- amorphous Si₃N₄, surface groups: 4.3 NH₂/nm² + 4.3 NH/nm², reaction N-[C4H8O]* + HfI4 → N-HfI3* + [C4H8O]I* at a full inhibitor layer of butanal (bound by butanal → C4H8O*; 0.9 per nm²), supercell area of 1.16 nm²: r²SCAN+rVV10 (remark: an unconfirmed saddle; one patch of a glass that a learned potential made; the slab has a lower form) Bader charge on the reacting N atom in the transition state -1.78 e, Bader charge on the reacting C atom in the transition state 0.85 e, Bader charge on the reacting Hf atom in the transition state 2.29 e, Bader charge on the reacting I atom in the transition state -0.61 e